Computed values

Compound & Method & Remark & Migration barrier of the S_Cu–V_Cu complex in the [310] direction [eV] & S interstitial(cy) migration barrier along [310] [eV] & S interstitial(cy) migration barrier along [$\bar{1}$30] [eV] \\
\hline
S diffusion along the Σ5 twist grain boundary on the (001) plane of fcc Cu & PBEsol & the same calculation in r2SCAN missed its lab check; may depend on the cell's width & 0.56 & 0.48 & 0.48 \\